First-principles data

CN_ad on the CoAl(110) facet terminated by both Al and Co and already bearing I adatoms at an areal density of 3.3 nm⁻², A = 0.91 nm²; rev-vdW-DF2 (remark: this method missed its lab check on clean surfaces); formation energy (against CH4(g), NH3(g) and H2(g)) 1.46 eV; change in adsorption energy from the clean surface (positive if weaker) -0.17 eV
SiH₃SiH₂ adsorbed on Rh(211) already carrying 3.7 Si adatoms per square nanometre, A = 1.07 nm²; r2SCAN+rVV10//rev-vdW-DF2 (remark: the same calculation in rev-vdW-DF2 missed its lab check on clean surfaces; a bond is so stretched that an adsorbate may be little more than its pieces; a pose with a barely broken bond is lower; an adsorbed state may be short-lived; the slab's lower magnetic state isn't used); formation energy (against SiH4(g) and H2(g)) -2.82 eV
Al(C₂H₅)₂ adsorbate on Ni₂Al₃(101̄1), Al-terminated; r2SCAN+rVV10//rev-vdW-DF2 (remark: the same calculation in rev-vdW-DF2 missed its lab check); formation energy (against Al(s), CH4(g) and H2(g)) 1.97 eV
interstitial H near the interface of SiO2 on GaN(1-100), 0.1 Å into the amorphous SiO2 from interface 1, bonded to 1 O at charge +1, bonded to 1 Si at charge -1, Fermi level at the VBM of GaN, against H2 molecules; HSE (remark: one site in one model; the H stays a proton, with its electrons on the stack's own atoms; not checked against measurements); formation energy (charge 0) 0.81 eV